* monoclinic Cd4SnSe2Te3 (C2, monoclinic): HSE06 mean density of states in a window of roughly ±0.4 eV centred on E_F 0.110 states/eV per atom
* Ni5As (C2/m), (110) surface, 8.1 Å film: r2SCAN+rVV10 mean density of states in a window of roughly ±0.2 eV centred on E_F 1.429 states/eV per atom
* La2NiPtO6 (P21/c), (010) surface, 5.7 Å film: r2SCAN net magnetic moment μ 0.2 Bohr magnetons per atom
* orthorhombic ZrI2Cl (Amm2, orthorhombic), substitutional sulfur on the iodine site (SI) (site 2 of 3), 1 of 16 replaced: HSE06+D3(BJ) calculated electronic gap between occupied and empty levels 0.000 eV
* tetragonal FeAlGe (I4mm, tetragonal), substitutional arsenic on the germanium site (AsGe), 1 of 9 replaced: LDA (remark: doubtful: it includes the strain energy of another functional's geometry) substitution energy 0.5 eV
* WMo5Ir4Pt2 (Pmm2), neutral W-on-Pt antisite (site 1 of 2), 48-atom cell: r2SCAN mean outward relaxation of the nearest neighbours around the defect -0.011 Å, maximum host-atom displacement 0.050 Å
* AuSn2Sb (R-3m): HISS mean density of states in a window of roughly ±0.2 eV centred on E_F 0.336 states/eV per atom, average electron speed at the Fermi level 12.02 10⁵ m/s
* tetragonal MgZnSe2 (I-42d, tetragonal), (110) facet, 8.2 Å slab: r2SCAN EA 3.4 eV
* HfCrN (P4/nmm), (100) surface, 9.3 Å film: PBEsol (remark: doubtful) surface energy σ 3.2 J/m2
* tetragonal GeTe2 (I-42d, tetragonal), (110) facet, 16.4 Å slab: HSEsol+SOC calculated energy gap 0.3 eV; vs measured: GeTe2 (phase not stated): optical gap = 0.84 eV (film, annealed at 80 °C, partly crystallised, Tauc plot)
* orthorhombic Hg2ZnS3 (Cmc2_1, orthorhombic), (010) facet, 7.0 Å slab: PBEsol ionization potential 5.7 eV
* tetragonal CdSn4Te5 (I4/mmm, tetragonal), (100) facet, 8.8 Å slab: PET-OMat-S (machine-learned potential) surface energy σ 0.1 J/m2
* orthorhombic Ti6MoCo5 (Cmmm, orthorhombic), (010) facet, 18.8 Å slab: SG4 calculated energy gap 0.0 eV
* orthorhombic Ca2Rh4NiB4 (Fmmm, orthorhombic), substitutional hafnium on the calcium site (HfCa), 1 of 8 replaced: r2SCAN+SOC mean density of states in a window of roughly ±0.4 eV centred on E_F 0.225 states/eV per atom
* Pt3Cu2Al10 (I4/mmm), Co substituting for Cu, 1 in 4: HISS mean density of states in a window of roughly ±0.4 eV centred on E_F 0.321 states/eV per atom
* monoclinic Ir3Se2Te4 (C2/m, monoclinic): HSE06 mean density of states in a window of roughly ±0.4 eV centred on E_F 0.143 states/eV per atom